Ca<sub>4</sub>AgAsSe<sub>2</sub> (space group I4/mmm, No. 139) by r2SCAN+rVV10 => ρ<sub>calc</sub> 3.90 g cm⁻³, E<sub>hull</sub> (compound itself excluded from the hull) 138 meV atom⁻¹, cohesive energy 4.07 eV per atom
Ru<sub>3</sub>SeS<sub>5</sub> (space group P2<sub>1</sub>, No. 4) by r2SCAN meta-GGA => ρ<sub>calc</sub> 6.52 g cm⁻³, E<sub>hull</sub> (compound itself excluded from the hull) 17 meV atom⁻¹, cohesive energy 4.66 eV per atom